Calculated properties

According to LAK on r2SCAN geometries, a Zn atom (bonded to 4 O; 3.61 Å from the defect) at an O vacancy (charge +2; the missing O was bonded to 1 In and 2 Ga; nearest metals Ga at 1.9 Å, Ga at 2.2 Å, In at 2.3 Å, Zn at 2.8 Å and Zn at 2.9 Å) in amorphous InGaZnO4 (remark: such values missed their lab check; a learned potential made the glass) has a quadrupole coupling C_Q of ⁶⁷Zn of 23.9 MHz.